First-principles data

Calculations on the reaction Hf* + 4 F* + Sn(acac)2(g) → Hf vacancy + HfF3(acac)(g) + SnF(acac)(g) at a top Hf atom (originally bonded to 6 F) on non-crystalline HfF4 (surface unit cell of 1.39 nm²) with rev-vdW-DF2//r²SCAN+rVV10 (remark: r2SCAN+rVV10 missed its lab check on which materials etch; one site of one small amorphous model) yield an overall reaction energy per atom removed of 1.79 eV.
Calculations on a Ga atom (bonded to 4 O at 1.81 to 1.91 Å) in low-density a-InGaZnO4 (ρ = 4.75 g/cm³) (defect-free, melt-quenched sample 5) with HSE06 on r²SCAN geometries (remark: such values missed their lab check; a learned potential made the glass) yield a quadrupole coupling C_Q of ⁷¹Ga of 12.9 MHz.
Calculations on the aqueous cleavage of the Si-O bond of SiF2-O in the ring SiF2O(SiH2O)4 (a cluster model of SiO2) by H3PO4 (1 M etchant, 3 more waters treated explicitly, associative channel) with r²SCAN-D4/SMD//B3LYP-D4 (remark: this method missed its lab check; in ωB97M-V/SMD it lies below a neighboring minimum, so is no barrier from that side) yield a Gibbs energy of the second transition state relative to the separated reactants (H transfer, 25 °C) of 32.1 kJ/mol.
Calculations on the reaction Cl(surface) + HF(g) → F(surface) + HCl(g) on Cl-capped Si(100)-(2×1) dimer surface, one Cl per dimer atom, after F substitution of 3.4 Cl per square nanometre (surface unit cell of 1.18 nm²) with rev-vdW-DF2//r²SCAN+rVV10 (remark: r2SCAN+rVV10 missed its lab check on metals) yield a mean reaction energy (from zero up to this coverage) of -0.13 eV and a mean reaction energy (from 1.7 per nm² up to this coverage) of -0.13 eV.
Calculations on an H atom (of a hydroxyl; nearest O at 0.990 and 1.90 Å; its O has Zn at 2.00 Å (which has 4 O), Zn at 2.12 Å (5 O), Zn at 2.19 Å (5 O)) at interstitial H (charge +1; as a hydroxyl; nearest metals Zn at 2.4 Å, Zn at 2.5 Å, Zn at 2.6 Å, Zn at 2.8 Å and Zn at 2.9 Å) in amorphous In-Ga-Zn-O (In:Ga:Zn = 1:3:6) with r2SCAN meta-GGA (remark: such values missed their lab check, which had only other elements; a learned potential made the glass; includes a lasting rearrangement of the glass) yield a quadrupole coupling C_Q of ²H of 0.224 MHz and a field-gradient asymmetry η of 0.01.
Calculations on (cyclopentadienyl)tris(dimethylamido)hafnium adsorbed on a full inhibitor layer of butyl(dimethylamino)dimethylsilane (bound by SiMe2(nBu)(NMe2) + H* → SiC6H15* + C2H7N; 2.5 per nm²), less one molecule per cell, on a-HfO2 (6.7 OH/nm²) (1.19 nm² surface unit cell) with transition-state theory on HSE06-D3(BJ)//r²SCAN+rVV10 (remark: not checked against measurements; one patch of a glass that a learned potential made; with estimated vibrations) yield a Arrhenius activation energy of molecular desorption (250 °C) of 0.92 eV, a log10 of the rate constant of molecular desorption in s⁻¹ (150 °C) of 8.2, a log10 of the rate constant of molecular desorption in s⁻¹ (250 °C) of 10.3 and a log10 of the rate constant of molecular desorption in s⁻¹ (350 °C) of 11.7.
Calculations on SrHg2Sn2 (C2/m) (r2SCAN structure, axes b < c < a) with LAK + Boltzmann transport with a constant mean free path (remark: the same calculation in r2SCAN missed its lab check; a component's sign depends on the scattering that is assumed) yield an ordinary weak-field Hall coefficient at 295 K (negative if electron-like) (averaged over directions) of -2.00 ×10⁻¹⁰ m³/C.
With r2SCAN meta-GGA, we obtain for an O atom (bonded to 1 In, 1 Ga and 1 Zn; 3.76 Å from the defect) at an O vacancy holding one H (charge +1; as H on metal; the missing O was bonded to 2 In, 1 Ga and 1 Zn; nearest metals In at 2.1 Å, In at 2.2 Å, Ga at 2.2 Å, Zn at 2.6 Å and Zn at 3.6 Å) in amorphous In-Ga-Zn-O (In:Ga:Zn = 1:3:2) (remark: such values missed their lab check; a learned potential made the glass) a quadrupole coupling C_Q of ¹⁷O of 5.26 MHz and a field-gradient asymmetry η of 0.29.
Calculations on an O atom (bonded to 1 In and 2 Ga; 3.87 Å from the defect) at interstitial H (charge -1; as a hydroxyl; nearest metals In at 2.5 Å, Ga at 2.5 Å, In at 2.6 Å, In at 2.6 Å and In at 2.9 Å) in amorphous In-Ga oxide (In:Ga = 2:1) with LAK on r²SCAN geometries (remark: such values missed their lab check; a learned potential made the glass; it may ionize in a larger cell; metals trap two of the electrons, and in HSE06 such forms are almost never as stable as charge +1; includes a lasting rearrangement of the glass) yield a quadrupole coupling C_Q of ¹⁷O of 3.95 MHz.
With rev-vdW-DF2//r²SCAN+rVV10, we obtain for the reaction Ru(EtCp)2 → C14H17Ru* + H* (by C-H scission, and then H2O leaves to the gas, taking the surface's OH with it; Ru(EtCp)2 = bis(ethylcyclopentadienyl)ruthenium) on w-CoO(0001) with a bridging OH density of 5.7 × 10¹⁴ cm⁻² (Co native oxide model) (1.40 nm² surface unit cell) (remark: r2SCAN+rVV10 missed its lab check on barriers; an approximate top, which may be no true saddle; other bonds change too; this method nearly closes the oxide's gap) an activation barrier (from the adsorbed state) of 0.78 eV and a transition-state energy (relative to the separated reactants) of -0.01 eV.
Calculations on Mo(321) slab with a BH adsorbate layer (1.11 nm² surface supercell) with rev-vdW-DF2 yield a mean formation energy per adsorbate (0.9 per nm², against BH3(g) and H2(g)) of -2.09 eV, a mean formation energy per adsorbate (2.7 per nm², against BH3(g) and H2(g)) of -2.09 eV, a mean formation energy per adsorbate (5.4 per nm², against BH3(g) and H2(g)) of -2.07 eV, a mean formation energy per adsorbate (8.1 per nm², against BH3(g) and H2(g)) of -1.99 eV, a mean formation energy per adsorbate (10.8 per nm², against BH3(g) and H2(g)) of -1.96 eV and a mean formation energy per adsorbate (13.5 per nm², against BH3(g) and H2(g)) of -1.92 eV.
Calculations on CH2OH adsorbed on ethylbenzene-precovered Ru(10-15) (1.8 PhEt/nm²) (1.69 nm² cell, PhEt: ethylbenzene) with rev-vdW-DF2 yield a net Bader charge on the adsorbate of -0.33 e, a work function change on adsorption of 0.12 eV and a highest harmonic wavenumber of the adsorbate of 3333 cm-1.